DFT results

perovskite CaTiO3 with 1 In and 1 Ta both substituting for Ti per 8 formula units, lowest arrangement found, stress-free, space group P1 by DD-PBE0 on r2SCAN+rVV10 geometries (remark: not checked against measurements) → calculated Eg 3.9 eV
polar Pca2₁ ZrO2 containing Eu on 6.25% of cation sites together with compensating O-site vacancies on 1.56% of O sites, stress-free, one quasi-random Zr30Eu2O63 cell, uniform polarization reversal with oxygen crossing the cation planes, through Pbcm by HSE06 on r2SCAN+rVV10 geometries (remark: 4f levels left out) → calculated Eg (at the transition state) 4.6 eV